Simulation summary

At the r²SCAN+rVV10 with HSE06 band edges level, Cmcm InI(010) grown on Pa3̄ MgTe₂(110) shows a valence band offset of InI with respect to MgTe₂ of 0.15 eV and a conduction band offset of InI with respect to MgTe₂ of -0.18 eV. At the r²SCAN+rVV10 with HSE06 band edges level, P3̄m1 ZrSe₂(0001) grown on P6₃/mmc MoS₂(0001) shows a valence band offset of ZrSe₂ with respect to MoS₂ of 0.01 eV and a conduction band offset of ZrSe₂ with respect to MoS₂ of -0.59 eV. At the r²SCAN+rVV10 with HSE06 band edges level, Pnma P₂O₅(100) grown on P2/c MgWO₄(110) shows a valence band offset of P₂O₅ with respect to MgWO₄ of -2.95 eV and a conduction band offset of P₂O₅ with respect to MgWO₄ of -0.16 eV. According to r²SCAN+rVV10 with HSE06 band edges, Fm3̄m CrN(100) grown on I4/mcm Ba₃TiS₅(001) has a valence band offset of CrN with respect to Ba₃TiS₅ of -0.35 eV and a conduction band offset of CrN with respect to Ba₃TiS₅ of -0.93 eV. According to HSE06 hybrid DFT, I4̄2d ZnGeP₂(110) grown on I4̄2d ZnGeAs₂(110) (remark: not checked against measurements) has a valence band offset of ZnGeP₂ with respect to ZnGeAs₂ of -0.49 eV and a conduction band offset of ZnGeP₂ with respect to ZnGeAs₂ of 0.33 eV. According to HSE06 hybrid DFT, P4̄m2 AlInAs₂(001) [zincblende (100)] grown on I4̄2d ZnGeAs₂(100), lattice match 3 (remark: not checked against measurements) has a valence band offset of AlInAs₂ with respect to ZnGeAs₂ of -0.24 eV and a conduction band offset of AlInAs₂ with respect to ZnGeAs₂ of 0.13 eV. At the r²SCAN+rVV10 with HSE06 band edges level, F4̄3m GaP(100) grown on I4/mcm TlSe(110) shows a valence band offset of GaP with respect to TlSe of -0.09 eV and a conduction band offset of GaP with respect to TlSe of 1.60 eV. At the r²SCAN+rVV10 with HSE06 band edges level, P4̄3m Cu₃TaTe₄(100) grown on F4̄3m AlP(100) shows a valence band offset of Cu₃TaTe₄ with respect to AlP of 0.18 eV and a conduction band offset of Cu₃TaTe₄ with respect to AlP of -0.46 eV. According to r²SCAN+rVV10 with HSE06 band edges, Fm3̄m HfO₂(111) grown on Fm3̄m ZrO₂(111) has a valence band offset of HfO₂ with respect to ZrO₂ of 0.28 eV and a conduction band offset of HfO₂ with respect to ZrO₂ of 0.72 eV. At the r²SCAN+rVV10 with HSE06 band edges level, Pnma GeSe(100) on P42/mnm SnO2(101) shows a valence band offset of GeSe with respect to SnO₂ of 2.74 eV and a conduction band offset of GeSe with respect to SnO₂ of 1.21 eV. According to r²SCAN+rVV10 with HSE06 band edges, Cmcm InPO₄(011) grown on P4/nmm WO₃(001) has a valence band offset of InPO₄ with respect to WO₃ of 0.21 eV and a conduction band offset of InPO₄ with respect to WO₃ of 3.07 eV. According to r²SCAN+rVV10 with HSE06 band edges, F4̄3m BP(110) grown on C2/c Y₂SiO₅(201̄) has a valence band offset of BP with respect to Y₂SiO₅ of 3.00 eV and a conduction band offset of BP with respect to Y₂SiO₅ of -1.61 eV. At the r²SCAN+rVV10 with HSE06 band edges level, R3̄m LaSb₅O₁₂(101̄4) grown on R3̄ MgTiO₃(101̄4) shows a valence band offset of LaSb₅O₁₂ with respect to MgTiO₃ of 1.18 eV and a conduction band offset of LaSb₅O₁₂ with respect to MgTiO₃ of 0.62 eV. At the r²SCAN+rVV10 with HSE06 band edges level, Cmce Ba5Sb4(100) on F-43m ScNiBi(100) shows a valence band offset of Ba₅Sb₄ with respect to ScNiBi of -0.41 eV and a conduction band offset of Ba₅Sb₄ with respect to ScNiBi of 0.10 eV. At the r²SCAN+rVV10 with HSE06 band edges level, Fm3̄m NiO(100) grown on Fm3̄m Ba₂MgWO₆(100) shows a valence band offset of NiO with respect to Ba₂MgWO₆ of 1.47 eV and a conduction band offset of NiO with respect to Ba₂MgWO₆ of 1.81 eV. At the r²SCAN+rVV10 with HSE06 band edges level, I4̄2m Cu₂HgSiTe₄(110) grown on Pn3̄m Cu₂O(110) shows a valence band offset of Cu₂HgSiTe₄ with respect to Cu₂O of 0.66 eV and a conduction band offset of Cu₂HgSiTe₄ with respect to Cu₂O of -0.60 eV. According to r²SCAN+rVV10 with HSE06 band edges, Im3̄ IrAs₃(100) grown on Pnma MoO₃(100) has a valence band offset of IrAs₃ with respect to MoO₃ of 3.24 eV and a conduction band offset of IrAs₃ with respect to MoO₃ of 0.77 eV. At the r²SCAN+rVV10 with HSE06 band edges level, F4̄3m ZnS(110) grown on P4̄m2 Si₃Ge(112) [diamond structure (110)] (remark: not checked against measurements) shows a valence band offset of ZnS with respect to Si₃Ge of -1.89 eV and a conduction band offset of ZnS with respect to Si₃Ge of 0.69 eV. At the HSE06 hybrid DFT level, I4̄2d AgInTe₂(110) grown on P4̄m2 InGaSb₂(100) [zincblende (110)] (remark: not checked against measurements) shows a valence band offset of AgInTe₂ with respect to InGaSb₂ of -0.56 eV and a conduction band offset of AgInTe₂ with respect to InGaSb₂ of 0.13 eV. At the r²SCAN+rVV10 with HSE06 band edges level, Pa-3 MgTe2(110) on P-4m2 AlInP2(100) [zincblende (110)] shows a valence band offset of MgTe₂ with respect to AlInP₂ of 0.15 eV and a conduction band offset of MgTe₂ with respect to AlInP₂ of -0.29 eV. At the r²SCAN+rVV10 with HSE06 band edges level, Ia3̄ AgSbF₆(110) grown on Fd3̄m Si(110) shows a valence band offset of AgSbF₆ with respect to Si of -1.34 eV and a conduction band offset of AgSbF₆ with respect to Si of 0.88 eV. According to HSE06 hybrid DFT, I-42d AgGaS2(110) on I-42d AgAlS2(110), fit 2 (remark: not checked against measurements) has a valence band offset of AgGaS₂ with respect to AgAlS₂ of 0.31 eV and a conduction band offset of AgGaS₂ with respect to AgAlS₂ of -0.60 eV. At the r²SCAN+rVV10 with HSE06 band edges level, P4̄m2 InGaAs₂(100) [zincblende (110)] grown on C2/m As₂Te₃(201) shows a valence band offset of InGaAs₂ with respect to As₂Te₃ of 0.33 eV and a conduction band offset of InGaAs₂ with respect to As₂Te₃ of 0.22 eV. According to r²SCAN+rVV10 with HSE06 band edges, P42/mnm TiO2(100) on I4/mmm CaO2(001) has a valence band offset of TiO₂ with respect to CaO₂ of -0.62 eV and a conduction band offset of TiO₂ with respect to CaO₂ of -2.36 eV.